First-principles data

crystal & space group & system & theory & remark & result \\
\hline
an intermediate of the gas-phase ligand exchange Rh(CH2CHCH2)(CO)2 + Si2H6 → RhH(CO)2 + CH2CHCH2SiH2SiH3 & - & singlet, whose only reacting bonds are the old Rh-C and the new Rh-H & ωB97X-D3(BJ) & - & Si-C distance (bond that the reaction forms) 3.19 Å; Si-C Mayer bond order (bond that the reaction forms) 0.08 \\
amorphous MoO$_{3}$ with an OH density of 4.1 nm⁻², as a model of native Mo oxide & - & reaction O-H* + RuO4 → O* and (RuO4·H)*, 1.46 nm² cell & optB88-vdW//r2SCAN+rVV10 & not checked against measurements; one patch of a glass that a learned potential made & reaction energy (from the separated reactants to the adsorbed products) 0.48 eV \\
wurtzite AlN with Zn on 16.7% of the cation sites and Zr on 16.7% of the cation sites & - & (0001) film at +2% biaxial strain, one quasi-random Al32Zn8Zr8N48 cell & LDA & not checked against measurements & lattice constant a 3.264 Å; lattice constant c 4.902 Å \\
isolated neutral Ne–Mn atom pair & - & lowest electronic state found, relative to the separate atoms & scalar-relativistic r2SCAN & not checked against measurements & interaction energy (2.6 Å apart) 0.195 eV; interaction energy (2.8 Å apart) 0.121 eV; interaction energy (3 Å apart) 0.072 eV; interaction energy (3.25 Å apart) 0.033 eV \\
isolated neutral N–Sb atom pair & - & lowest electronic state found, relative to the separate atoms & scalar-relativistic PBE0 & not checked against measurements & interaction energy (0.45 Å apart) 1014.3 eV; interaction energy (0.5 Å apart) 752.6 eV; interaction energy (0.6 Å apart) 424.9 eV; interaction energy (0.7 Å apart) 250.5 eV; interaction energy (0.8 Å apart) 154.3 eV; interaction energy (0.9 Å apart) 98.33 eV \\
1T-HfS$_{2}$-monolayer-supported Ni6 cluster & - & lowest form found, unreacted with the surface & r2SCAN+rVV10 & this method missed its lab check; a larger cell may hold a lower, longer shape; rests on an intact structure that is metastable against reacting with the surface; the flat form isn't level & binding energy per atom against isolated adatoms (positive if bound) -0.42 eV; energy to detach one atom as an isolated adatom -0.67 eV; energy per atom relative to the bulk metal 1.05 eV; binding energy per atom against free atoms (positive if bound) 3.80 eV; energy to split into adsorbed clusters of 4 and 2 atoms -0.28 eV; energy to split into adsorbed clusters of 3 and 3 atoms -0.59 eV \\
CO adsorbed on bare β-Ga2O3(010) & - & coverage 0.73 per nm², intact & r2SCAN+rVV10 & the surface is metastable, as it has a lower form; a bond of the surface opens & shortest bond from adsorbate C to surface Ga 2.02 Å; shortest bond from adsorbate O to surface Ga 1.94 Å; shortest bond from adsorbate C to surface O 1.29 Å; largest change in C-O bond length on adsorption 0.143 Å \\
[Cu(H$_{2}$O)$_{6}$]²⁺ + C$_{6}$H$_{5}$O⁻ = [Cu(C$_{6}$H$_{5}$O)(H$_{2}$O)$_{5}$]⁺ + H$_{2}$O (aqueous) & - & ligand, in any protonation state: phenolate & PBE0-D3(BJ)/SMD//B3LYP-D4 with 12 explicit outer waters & the same calculation in ωB97M-V/SMD missed its lab check; the method's mean absolute error on like measurements is 2.2 log units & log10 of the binding constant at 25 °C 4.7 \\
an isolated pair of neutral He and Ti atoms & - & lowest electronic state found, head-on collision, by centre-of-mass energy & scalar-relativistic LDA & not checked against measurements & distance of closest approach (at 1 eV) 1.464 Å; distance of closest approach (at 3 eV) 1.286 Å; distance of closest approach (at 10 eV) 1.046 Å; distance of closest approach (at 30 eV) 0.802 Å; distance of closest approach (at 100 eV) 0.545 Å; distance of closest approach (at 300 eV) 0.3657 Å \\
perovskite SrTiO3 with 1 Mg for Ti and 2 La for Sr in 8 formula units & - & lowest arrangement found, stress-free, space group P1 & DD-PBE0 on r2SCAN+rVV10 geometries & not checked against measurements & computed band gap 3.66 eV \\
dissociative electron capture by gaseous SrI$_{2}$ to give SrI + I⁻ & - & - & r2SCAN-D4//ωB97X-D3(BJ) & not checked against measurements & thermochemical threshold energy at 0 K 0.69 eV \\
bare Co(0001) & - & reaction aniline → NHPh* + H* (by N-H scission), 0.84 nm² cell & rev-vdW-DF2//r2SCAN+rVV10 & r2SCAN+rVV10 missed its lab check on barriers & activation barrier (from the adsorbed state) 0.83 eV; transition-state energy (relative to the separated reactants) -0.98 eV \\
native oxide of tungsten, modeled as amorphous WO$_{3}$ with 4.1 OH per nm² & - & reaction O-[C4H13NSi]* + MoO2Cl2 → O-MoOCl2(O[C4H13NSi])* at a full inhibitor layer of bis(dimethylamino)dimethylsilane (bound by SiMe2(NMe2)2 + 2 H* → SiC4H13N* + C2H7N; 2.0 per nm²), less one molecule per cell,, 1.46 nm² cell, gas at 10 Pa & transition-state theory on optB88-vdW//r2SCAN+rVV10 & not checked against measurements; one patch of a glass that a learned potential made; with estimated vibrations & log10 of the rate constant of the reaction from the adsorbed state in s⁻¹ (400 °C) -0.7 \\
COOH adsorbate on Al$_{3}$Ti(110), Al-terminated & - & - & rev-vdW-DF2 & - & net Bader charge on the adsorbate -0.96 e; work function change on adsorption (one adsorbate per 1.4 nm²) -0.01 eV; highest harmonic wavenumber of the adsorbate 3595 cm-1 \\
MoH2(cyclo[CCHCHCHCH])Cp adsorbed on Si-terminated Mo5Si3(110) & - & - & rev-vdW-DF2 & this method missed its lab check & formation energy (against Mo(s), CH4(g) and H2(g)) 9.82 eV \\
monoclinic HfO2 & P21/c & Cr on Hf's site, charge +1, spin 1/2, about C1 symmetry, nucleus: O with 1 Cr at 1.64 Å and 2 Hf at 2.40 to 2.52 Å, 1.64 Å from the atom with the most spin & DD-PBE0 on HSE06 geometries & - & isotropic ¹⁷O hyperfine coupling a 12.9 MHz; axial ¹⁷O hyperfine coupling b (A∥ = a + 2b) -7.92 MHz; quadrupole coupling eQVzz/h of ¹⁷O 1.16 MHz; net spin on the atom (in its Voronoi cell) -0.157 electrons \\
low-density non-crystalline SiO$_{2}$ & - & one He atom, at one cell's lowest site, centred 3.11 Å from the nearest atom of the undisturbed glass, closest contact He to O 3.12 Å, at rest & r2SCAN+rVV10 & the glass is a bond-switching model & harmonic wavenumber of the guest with the glass held still (highest mode) 120 cm-1 \\
pair of bare W(110) and, as its reference, amorphous HfO$_{2}$ with 6.7 OH/nm² & - & initial uptake of tetrakis(dimethylamido)hafnium after the inhibitor 1,3-dimethylimidazol-2-ylidene (100 Pa; a full layer wherever it stays), precursor at 10 Pa & transition-state theory on r2SCAN+rVV10 (no better than guessing on published processes) & this method missed its lab check on sticking probabilities; first steps on ideal surfaces, not a film's selectivity; one patch of a glass that a learned potential made; this approach missed its lab check on selectivity; uptake on W(110) is rough & log10 of the uptake rate on W(110) over that on HfO2 (150 °C) -20.1; log10 of the uptake rate on W(110) over that on HfO2 (250 °C) -18.3; log10 of the uptake rate on W(110) over that on HfO2 (350 °C) -17.0 \\
Ge(100)-(2×1), with one OH and one H on each dimer, and every OH on the same side of the row & - & N atom (in C6H18HfN3; bonded to 2 C and Hf; one of 3 alike) of the adsorbed product of the step O-H* + Hf(NMe2)4 → O-Hf(NMe2)3* + HNMe2, coverage 0.78 per nm² & PBEsol ΔSCF on r2SCAN+rVV10 geometries & its lab check passed, but had no case like this; the product may have lower forms & core-level N 1s binding energy (from the vacuum level of the adsorbate-free surface, calibrated to one measured line) 402.71 eV \\
V_O in a-In-Ga-Zn-O (In:Ga:Zn = 1:4:1) & - & 174-atom sample no. 7, Fermi level at the conduction band minimum, against ½O2 & r2SCAN & a learned potential made the glass; not checked against measurements & lowest formation energy plus long-range migration barrier (charge +2) 4.31 eV \\
interstitial O in a stack of monoclinic ZrO2(010) between TiN(001) electrodes with 5.5 more O per nm² & - & 8.1 Å from the electrode's outer plane at interface 1, in the monoclinic ZrO2, 9.2×10¹³ per cm² & HSE06 & one site in one model; a lone defect's would differ; only one void was searched; not checked against measurements & formation energy at the electrode's Fermi level (against O2 molecules) -0.56 eV \\
Ru(10$\bar{1}$5): cyclo[C(CHCH)CCHCHCHCH]* → cyclo[C(CCH)CCHCHCHCH]* + H* & - & - & RPBE//rev-vdW-DF2 & - & activation barrier from the adsorbed reactant 0.25 eV \\
isolated neutral Zn–Kr atom pair & - & lowest electronic state found, relative to the separate atoms & scalar-relativistic r2SCAN & not checked against measurements & interaction energy (1.2 Å apart) 51.74 eV; interaction energy (1.3 Å apart) 34.86 eV; interaction energy (1.4 Å apart) 23.72 eV; interaction energy (1.5 Å apart) 16.31 eV; interaction energy (1.6 Å apart) 11.35 eV; interaction energy (1.8 Å apart) 5.745 eV \\
amorphous In-Zn oxide (In:Zn = 1:2) & - & O atom (bonded to 1 In and 3 Zn; 3.33 Å from the defect) at an O vacancy holding two H (charge +2; as one H on metal and a hydroxyl; the missing O was bonded to 2 In and 2 Zn; nearest metals Zn at 1.9 Å, In at 2.0 Å, In at 2.3 Å, Zn at 3.0 Å and Zn at 3.5 Å) & LAK on r2SCAN geometries & such values missed their lab check; a learned potential made the glass & quadrupole coupling C_Q of ¹⁷O 1.72 MHz \\
gaseous FeH(CO)3⁻ & - & triplet, anion of: tricarbonylhydridoiron & PBE0-D3(BJ)//ωB97X-D3(BJ) & the singlet is spin-contaminated, so the true gap may differ much; a ground state's spin is unsure & electronic energy of the singlet relative to the triplet 0.25 eV \\
F-doped silicon oxide (SiOF) with 7 at.% F (amorphous Si$_{36}$F$_{8}$O$_{68}$ model) & - & reaction Si-F + H2O → Si-OH + HF of one molecule with one Si-F bond, at one 1.58 Å bond picked for a low transition state, with the attacked Si bonded to 1 F and 3 O, and the leaving F to 1 Si, with the molecule beside it, before it reacts & r2SCAN+rVV10 & the glass is a bond-switching model & Bader charge of the attacked Si 3.28 e; Bader charge of the leaving F -0.86 e; Bader charge of the molecule's O -1.37 e; Bader charge of the transferred H 0.68 e \\
AlCp adsorbed on Al-terminated θ-CuAl2(001) & - & - & rev-vdW-DF2 & this method missed its lab check & formation energy (against AlCp(g)) -1.29 eV; formation energy (against Al(s), CH4(g) and H2(g)) 5.43 eV \\
six-coordinated surface site of GaF$_{3}$(01$\bar{1}$2) & - & reaction Ga* + 3 F* + CH4(g) → Ga vacancy + GaF2(CH3)(g) + HF(g) at a top Ga atom (originally bonded to 6 F), 2.01 nm² cell & HSE06-D3(BJ)//r2SCAN+rVV10 & r2SCAN+rVV10 missed its lab check on which materials etch & overall reaction energy per atom removed 4.56 eV \\
diamond-structure Ge (Fd-3m) in which Al replaces 1.56% of the atoms (N_Al = 6.8×10²⁰ cm⁻³) & - & periodic array of neutral dopants, at the undoped r2SCAN lattice, conduction band edge taken at L & r2SCAN & the same calculation in HSE06 missed its lab check & change from spin-orbit coupling in the optical effective mass (undoped host with as many holes in rigid bands) 14 % \\
Ba-substituted polar orthorhombic ZrO$_{2}$ with Ba on 3.12% of cation sites and 1.56% of the O sites vacant to compensate it & - & (111) film at -1% biaxial strain, one quasi-random Zr31BaO63 cell & HSE06 on r2SCAN+rVV10 geometries & not checked against measurements & computed band gap (counting any defect levels) 5.28 eV \\
AlN(0001) with NH$_{3}$ adsorbed on a quarter of the first-layer Al atoms and NH$_{2}$ on all the others & - & intact adsorbed BF3, coverage 1.00 per nm² & r2SCAN on r2SCAN+rVV10 geometries & the slab has an unscreened polarization field & shift of the vacuum level by the adsorbate (relative to the adsorbate-free surface) 1.43 eV \\
CH$_{3}$C/Mo(111) & - & - & rev-vdW-DF2 & this method missed its lab check & formation energy (against CH4(g) and H2(g)) 1.10 eV \\